crystal & space group & functional & remark & net magnetic moment [μB/atom] \\
\hline
BaNiO2 & Cmcm & r2SCAN+U & - & 0.00 \\
KSmB$_{12}$ & Fm-3m & r²SCAN & 4f moments left out & 0.00 \\
Mg$_4$Pt$_2$GaGe & P4/mmm & r²SCAN & - & 0.00 \\
Cu$_3$VTe$_4$ (copper vanadium telluride) & P-43m & HSE & - & 0.00 \\
Ga$_2$SbP & R3m & r²SCAN & - & 0.00 \\
ThB$_2$C & R-3m & r²SCAN & - & 0.00 \\
AgAlP$_2$Se$_6$ & C2 & r2SCAN+rVV10 & - & 0.00 \\
ZnBeTe$_2$ & P-4m2 & r²SCAN & - & 0.00 \\
Cu$_2$SnTeS$_2$ & Imm2 & r²SCAN & - & 0.00 \\
wurtsalt ZnZrN$_2$ & - & rev-vdW-DF2 & - & 0.00 \\
MnVO$_4$ & C2/c & r2SCANh & - & 0.00 \\
YFe$_4$Al$_8$ & I4/mmm & r²SCAN & - & 0.54 \\
Ta3C2O & C2/m & r²SCAN & - & 0.00 \\
ErFe2Co2B & Cmm2 & r²SCAN & 4f moments left out & 0.00 \\
olivine MgFeSiO$_4$ & - & r2SCAN+U & - & 0.00 \\
SrNi$_2$As$_2$ & I4/mmm & r²SCAN & - & 0.00 \\